First-principles data

[HSE06 on r²SCAN geometries] amorphous 2:1:1 indium-gallium-zinc oxide, In atom (bonded to 6 O at 2.10 to 2.31 Å), undefected host, quenched structure no. 6 (remark: such values missed their lab check, which had only other elements; a learned potential made the glass): ¹¹⁵In NMR quadrupolar coupling parameter C_Q = 143 MHz
[HSE06 on r²SCAN+rVV10 geometries] Ruddlesden-Popper form of Sr3Ti2O7, (001) film at -2% biaxial strain, space group Ccce (remark: not checked against measurements): calculated VBM–CBM gap = 3.65 eV
[optB86b-vdW] α-In2Se3 bilayer with inward-facing fourfold-coordinated sides along the AcBbA BcCaB → AcBbA CaAbC sliding path, site order: bottom to top, uppercase = anion (remark: not checked against measurements; a layer's own planes slip at some shifts, so it may keep its form only by symmetry; sensitive to the choice of valence shells; a change to the β form may be easier than sliding): sliding energy barrier = 20.89 meV per unit cell, areal sliding energy barrier = 1.473 meV/Å^2
[HSE06] β-Si3N4 in P6_3/m, C_N-v_N associate, charge -1, spin 1/2, on the N site with 3 Si at a mean 1.73 Å and the N site with 3 Si at a mean 1.74 Å, about Cs symmetry, nucleus: Si with 3 N at 1.75 to 1.77 Å, with the most spin (remark: the isotropic part lacks core polarization): A_iso(²⁹Si) = -865 MHz, A_dip(²⁹Si) (A∥ = A_iso + 2A_dip) = -47.1 MHz
[ωB97M-V//ωB97X-D3(BJ)] gas-phase dissociative electron attachment e⁻ + RhCp(py) → Rh(py) + Cp⁻, py: pyridine (remark: not checked against measurements): thermochemical threshold at 0 K = 1.87 eV
[CCSD(T)//ωB97X-D3(BJ)] the gas-phase ion-pair formation e⁻ + MePO3H2 → CH3P(O)OH⁺ + OH⁻ + e⁻, parent molecule: methylphosphonic acid (remark: not checked against measurements): thermochemical threshold at 0 K = 10.90 eV
[r²SCAN+rVV10] N adsorbed on clean Ru(0001), coverage 5.3 nm⁻², surface area of 0.76 nm² per cell (remark: this method missed its lab check on level shifts): surface work function = 5.50 eV, Φ(modified) − Φ(unmodified) = 0.42 eV
[rev-vdW-DF2] scission of surface-bound CCCHCCC into surface-bound CCHCC and C2 on the Al/Ir termination of IrAl(110) (remark: this method missed its lab check): activation energy (Ea) relative to the adsorbed reactant state = 1.44 eV
[r2SCAN] one added water molecule (whole or as two hydroxyls) in amorphous Ga-Zn oxide (Ga:Zn = 2:1), at a site beside a void where it rests at charge 0 as two hydroxyls, with O bonded to Zn at 1.99 Å, Zn at 2.00 Å, Zn at 2.18 Å, and O bonded to Zn at 2.01 Å, Zn at 2.04 Å, Ga at 2.12 Å, Fermi level at the conduction band minimum, against water vapour (remark: a learned potential made the glass; not checked against measurements, and a related check on crystals missed; without dispersion; one site in one model): energy required to form the defect in charge state 0 = -1.86 eV
[r²SCAN+rVV10] SiH(NMe2)3 adsorbed on Si(100)-(2×1), with one H on each dimer atom, adsorbed without dissociation, 0.85/nm²: Q_Bader(adsorbate), net = -0.01 e, adsorption-induced vacuum level shift = 0.01 eV
[harmonic transition-state theory on RPBE//rev-vdW-DF2] the reaction CH3NC(CH3)NCH* → CH3NC(CH3)NC* + H* on Ni(111): log10 of the forward rate coefficient in s⁻¹ at 200 °C = 11.1, log10 of the forward rate coefficient in s⁻¹ at 300 °C = 11.5, log10 of the forward rate coefficient in s⁻¹ at 400 °C = 11.7, lg(k_rev/s⁻¹) at 300 °C, site-normalised, unit coverages = 6.0
[transition-state theory on ωB97M-V//r²SCAN+rVV10] SiO2(101) surface (α-cristobalite) bearing 4.9 OH/nm² as single silanols, reaction O-Hf(NEtMe)(OH)2* + H2O → O-Hf(OH)3* + HNEtMe (co-reactant's ligand exchange; following O-H* + Hf(NEtMe)4 → O-Hf(NEtMe)3* + HNEtMe and then O-Hf(NEtMe)3* + H2O → O-Hf(NEtMe)2(OH)* + HNEtMe and then O-Hf(NEtMe)2(OH)* + H2O → O-Hf(NEtMe)(OH)2* + HNEtMe; the grafted Hf is bonded to one O and one OH of the surface), A = 1.63 nm² per surface cell (remark: r2SCAN+rVV10 missed its lab check on barriers): log k (base 10, s⁻¹) referenced to the adsorbed state, T = 100 °C = 10.2, log k (base 10, s⁻¹) referenced to the adsorbed state, T = 200 °C = 10.6, log k (base 10, s⁻¹) referenced to the adsorbed state, T = 300 °C = 10.8, log k (base 10, s⁻¹) referenced to the adsorbed state, T = 400 °C = 11.0
[HSE06 on r²SCAN geometries] amorphous InGaZnO4 (cooled at 3 K/ps), O atom (bonded to 2 In and 2 Zn; 2.96 Å from the defect) at interstitial H (charge +1; as a hydroxyl; nearest metals Zn at 2.4 Å, In at 2.6 Å, In at 2.7 Å, In at 2.8 Å and In at 2.8 Å) (remark: such values missed their lab check; a learned potential made the glass): nuclear quadrupole coupling constant C_Q of ¹⁷O = -2.90 MHz
[r2SCAN] orthorhombic MoN in Pnma, Ti diffusion by exchange with a vacancy, substituting for Mo, with an Mo vacancy partner, cell setting b < c < a, rich conditions bounded by the elemental phases or by spontaneous vacancy formation, other compounds neglected (remark: this method missed its lab check; the perfect host can distort, which makes this less sure; diffusion in real samples may be far faster): Ea for diffusion, equilibrium cv, Mo-rich = 3.60 eV, Ea for diffusion, equilibrium cv, N-rich = 2.57 eV
[transition-state theory on rev-vdW-DF2//r²SCAN+rVV10] amorphous TiO2 with 4.1 OH/nm², tricarbonyl(trimethylenemethane)ruthenium adsorbed on a full inhibitor layer of pyridine (bound by pyridine + H* → C5H6N*; 1.4 per nm²), A = 1.46 nm², P = 10 Pa (remark: not checked against measurements; one patch of a glass that a learned potential made; the reference layer relaxed to a lower form; with estimated vibrations): log10 of the fractional coverage of physisorbed or chemisorbed intact molecules in equilibrium with the gas at 250 °C, not counting reactions = -8.6
[PBEsol on rescaled r²SCAN geometries] an extra H atom in amorphous TiSi, in one cell, at the most stable site, with nearby atoms Ti 1.86, Ti 1.86, Ti 1.90, Ti 1.91 Å away, without zero-point energy (remark: not checked against measurements; a learned potential made the glass): energy of solution per solute atom at the most favorable site with respect to gas-phase H2 = -0.62 eV
[ωB97M-V//ωB97X-D3(BJ)] gas-phase dissociation SnMe3(CF3)⁻ → SnMe2(CF3) + CH3⁻ (remark: not checked against measurements; the ion is at best metastable; a dipole-bound anion wouldn't show in this basis): ΔE_diss(0 K) = 2.86 eV
[transition-state theory on HSE06-D3(BJ)//r²SCAN+rVV10] hydroxylated m-ZrO2(-111) slab carrying 4.5 bridging OH per nm², tetrakis(dimethylamido)zirconium adsorbed, A = 1.33 nm² per cell (remark: not checked against measurements; includes a rearrangement of the surface): activation energy of non-dissociative desorption at 250 °C (Arrhenius) = 3.10 eV, 150 °C rate constant for desorption as the intact molecule, as log10(k/s⁻¹) = -11.4, 250 °C rate constant for desorption as the intact molecule, as log10(k/s⁻¹) = -4.3, 350 °C rate constant for desorption as the intact molecule, as log10(k/s⁻¹) = 0.5, 450 °C rate constant for desorption as the intact molecule, as log10(k/s⁻¹) = 3.9
[HSE06-D3(BJ)//r²SCAN+rVV10] 5-coordinated surface site of GaF3 (01-12), reaction Ga* + 3 F* + HNMe2(g) → Ga vacancy + GaF2(NMe2)(g) + HF(g) at a top Ga atom (originally bonded to 5 F), surface area of 2.01 nm² per cell (remark: r2SCAN+rVV10 missed its lab check on which materials etch): energy of the overall reaction per atom removed = 4.42 eV
[BEEF-vdW on rescaled rev-vdW-DF2 geometries] Al(111) slab with a single Co-for-Al substitution at 2.4 Å depth (remark: the same calculation in rev-vdW-DF2 missed its lab check on pure metals; a lower magnetic state may have been missed; reference state: a lower magnetic state may have been missed): solute segregation energy (zero at the corresponding site 4.7 Å deep, negative where this site is more stable) = 0.12 eV
[r²SCAN-D4//ωB97X-D3(BJ)] the gas-phase dissociation GaEtCl2 → GaCl2 + C2H5 (remark: not checked against measurements): BDE(0 K) = 2.77 eV
[r²SCAN ΔSCF] CuAu-type In0.5Ga0.5As, v_As-v_In associate, In and Ga in alternate (001) planes (the real alloy is mostly random), charge 0, atom: Ga with 3 As at 2.40 to 2.42 Å, 3.1 Å from the defect (remark: such values missed their lab check, which had only other elements; one k-point can split like atoms by about 0.3 eV): change in gallium 2p binding energy from its perfect-crystal value = 0.45 eV, initial-state contribution to the Ga 2p core-level shift relative to the perfect crystal = 0.56 eV, core-hole screening component of the gallium 2p XPS chemical shift vs. the defect-free crystal = -0.11 eV
[PBEsol on HSE06 geometries] AlN, point defect N_Al, charge -2, spin 1, about Cs symmetry, nucleus: Al with 4 N at 1.88 to 1.90 Å, 5.41 Å from the atom with the most spin, mean of 2 alike: spin density integrated over the atom's Voronoi cell = 0.003 electrons
[r2SCAN] interstitial Be atom in amorphous hydrogenated silicon carbonitride, a-SiCN:H, containing 39 at.% H, in the +1 charge state, mean over the most stable site of each cell (remark: this method missed its lab check; the glass is a bond-switching model; charge or spin leaves the guest in some cells): nearest-neighbor distance of Be = 1.56 Å